Calculated properties

CaSn2F6 (space group Fmm2) by r2SCAN+rVV10 -> density 4.59 g cm⁻³, formation energy with respect to competing phases 41 meV per atom, E_coh 4.63 eV per atom